{"formula": "amorphous mixed oxide of indium, gallium and zinc in the atomic proportions 2:3:1", "case": "Zn atom (neighbours O at 1.88, 1.91, 2.09 and 2.18 Å; nearest metal Ga at 2.90 Å; 5.64 Å from the defect) at an O vacancy holding one H (charge 0; as H on metal; the missing O was bonded to 1 In and 2 Ga; nearest metals In at 2.0 Å, Zn at 2.2 Å, In at 3.1 Å, Ga at 3.2 Å and Ga at 3.2 Å)", "xc": "DFT-r2SCAN", "remark": "not checked against measurements; a learned potential made the glass; the isotropic part lacks core polarization; this form is never the stable one in HSE06", "isotropic value of the ⁶⁷Zn hyperfine A tensor [MHz]": 27.9, "principal ⁶⁷Zn HFCC (smallest in magnitude) [MHz]": 17.4, "⁶⁷Zn HFC tensor principal value of intermediate magnitude [MHz]": 26.8, "largest-magnitude principal component of the zinc-67 hyperfine interaction [MHz]": 39.5}
{"formula": "Ru(0001) (clean surface)", "case": "ordered monolayer of the carboxylic acid C12H24O3 (R-COOH → RCOO* + ½ H2, R = 11-hydroxyundecyl), 4.54 molecules per nm², 2 per cell", "xc": "r²SCAN+rVV10 on rev-vdW-DF2 geometries", "remark": "this kind of calculation missed its lab check; such changes were mostly too negative", "work function difference (coated minus uncoated) [eV]": -1.90}